Computed values

reconstructed clean monoclinic HfO₂(001) in which each replaced O then gave way to 2 Br, at 0.9 per nm², recoil ejection of Hf from the surface, kick along the outward normal to Hf, 5 Hf-O and 1 Hf-Br bonds to the surface, 1.92 Å below the highest atom, 1.06 nm² cell at 0 K by r2SCAN molecular dynamics (remark: not checked against measurements) => estimated outward kinetic energy of the ejected HfO₂ after a recoil of 20.01 eV 5.48 eV, estimated outward kinetic energy of the ejected HfO₂ after a recoil of 33.35 eV 18.68 eV